reaction Ti(CH3)2(Cp)* → Ti(CH3)(Cp)* + CH3* on Si/Ti-terminated C54-TiSi2(131) (axes a < b < c); rev-vdW-DF2 (remark: this method missed its lab check); activation energy from the adsorbed reactant: 0.05 eV
HfZrO4 in #7, nitrogen–titanium complex (N_{O}–Ti_{Hf}), polar orthorhombic phase, Hf and Zr in alternate (001) planes, charge +1, on the O site with 2 Hf at 2.04 to 2.14 Å and 1 Zr at 2.17 Å; DFT (r2SCAN); net Bader charge of one oxygen atom located 3.0 Å from the centre of the defect: -1.29 e; net Bader charge of one hafnium atom located 3.0 Å from the centre of the defect: 2.62 e; net Bader charge of one oxygen atom located 3.1 Å from the centre of the defect: -1.29 e; net Bader charge of one oxygen atom located 3.4 Å from the centre of the defect: -1.34 e; net Bader charge of one zirconium atom located 3.4 Å from the centre of the defect: 2.67 e; ⟨q_Bader⟩ over 2 O atoms at 3.5 Å from the defect centre: -1.33 e
amorphous indium gallium zinc oxide with an atomic ratio of In:Ga:Zn = 10:1:1, O atom (bonded to 2 In and 1 Ga; 3.24 Å from the defect) at an O vacancy (charge 0; the missing O was bonded to 2 In and 1 Ga; nearest metals In at 1.7 Å, Ga at 1.8 Å, In at 2.6 Å, Zn at 3.7 Å and Ga at 3.8 Å); DFT (r2SCAN) (remark: such values missed their lab check; a learned potential made the glass); ¹⁷O quadrupole coupling constant (C_Q): -4.51 MHz; asymmetry parameter η of the electric field gradient tensor: 0.80
amorphous InGaZnO4 with a low mass density of 4.75 g cm⁻³, Zn atom (neighbours O at 1.86, 1.88 and 1.91 Å; nearest metal Ga at 3.06 Å; 4.64 Å from the defect) at an O vacancy with two H 3.0 Å away (charge +1; as H2; the missing O was bonded to 1 Ga and 2 Zn; the metals nearest to the vacant site are Ga at 1.8 Å, Zn at 2.6 Å, Zn at 2.8 Å, In at 3.1 Å and Ga at 3.7 Å); LAK on r2SCAN geometries (remark: a learned potential made the glass; the structure isn't a minimum in HSE06; this form is never the stable one in HSE06); s-orbital spin population in the atom's PAW sphere: 0.004 electrons; spin-up minus spin-down p occupancy of the atom's PAW sphere: 0.003 electrons; atomic d spin population ρ_d within the PAW radius: 0.001 electrons